Simulation summary

MgZnPbSnSe4 (space group P2/m) | LDA (remark: doubtful: it includes the strain energy of another functional's geometry) | heat of formation -0.57 eV per atom
GaGeSbSe4 (space group R3m, No. 160) | LDA (remark: doubtful: it includes the strain energy of another functional's geometry) | heat of formation -0.28 eV per atom
HfZr2Pt3Zn3 (space group Amm2) | BEEF-vdW | heat of formation -0.77 eV per atom
Au2ZnSiTe4 (space group I-4, No. 82) | optPBE-vdW | heat of formation -0.10 eV per atom
CsK2InCl6 (space group R3) | r²SCAN | heat of formation -1.93 eV per atom
SrCu2Ga3 (space group P6/mmm, No. 191) | r²SCAN | heat of formation -0.33 eV per atom
IrRh7 (space group Fm-3m, No. 225) | HSE06 | heat of formation 0.00 eV per atom
Ba3SeTe2 (space group P-3m1, No. 164) | r²SCAN | heat of formation -2.20 eV per atom
LiAg3TiSe3S (space group R3m, No. 160) | SevenNet-0+D3(BJ) (machine-learned potential) | heat of formation -0.58 eV per atom
MgLaPtAu (space group R3m, No. 160) | vdW-DF-C09 (remark: doubtful: it includes the strain energy of another functional's geometry) | heat of formation -0.83 eV per atom
LaAu4 (space group I4/mmm) | mBEEF | heat of formation -0.68 eV per atom
WGa2 (space group R-3m) | HSE06 | heat of formation 0.60 eV per atom
SnPb2S2I2 (space group C2/m, No. 12) | rev-vdW-DF2 | heat of formation -0.73 eV per atom
Sc3Pt2Mg (space group P4/mmm, No. 123) | MACE-MPA-0 (machine-learned potential) | heat of formation -0.86 eV per atom
TiPtCu (space group P4/nmm) | r²SCAN | heat of formation -0.63 eV per atom
WRuN (space group C2/m, No. 12) | HSE06 (remark: doubtful: it includes the strain energy of another functional's geometry) | heat of formation 0.12 eV per atom
LaZnAl2Si (space group I4mm, No. 107) | LDA (remark: doubtful: it includes the strain energy of another functional's geometry) | heat of formation -0.47 eV per atom
SrTiO3 (space group R-3c, No. 167) | HSE06 | heat of formation -3.32 eV per atom; vs lab value: SrTiO3 (Pm-3m): formation enthalpy = -3.4666 eV/atom (298 K)
ordered MgS0.5Se0.5 (space group P-4m2, No. 115) | PET-OMAD-S (machine-learned potential) | heat of formation -0.96 eV per atom
Nb4Ta3Mo2 (space group P-3m1, No. 164) | PET-OMAD-S (machine-learned potential) | heat of formation -0.04 eV per atom
SrIrRhO6 (space group P312, No. 149) | MS-PBEl (remark: doubtful) | heat of formation -1.17 eV per atom
CaNiPt2Al2 (space group Cmmm) | r2SCAN+rVV10 | heat of formation -0.92 eV per atom
PdIn2 (space group I4/mcm) | HSE06 | heat of formation -0.53 eV per atom
In4P2AsSb (space group P3m1) | WC | heat of formation -0.14 eV per atom